First-principles data

InGa2AlO6 [R3], R3 order with 42% unlike pairs
functional: PBEsol+D3
calculated band gap: 2.3 eV

AlGa$_3$N$_4$ [No. 8], Cm-ordered, unlike-pair fraction 29%
functional: PBE
calculated band gap: 2.0 eV
observed: Al0.25Ga0.75N (alloy, amorphous): optical gap 4.1 eV (film, from transmission cutoff near 300 nm, UV-visible transmission)

TiSiO4 [P2]
functional: PBE0
calculated band gap: 6.5 eV

Ge-II
functional: PBE+D3(BJ)
calculated band gap: 0.0 eV